Calculated properties

PBEsol gives GaInN₂ (P3m1) (-0.5% uniaxial strain along [0001]) an energy relative to the unstrained cell of 0.320 meV/atom and a uniaxial stress, positive in tension of -1.288 GPa.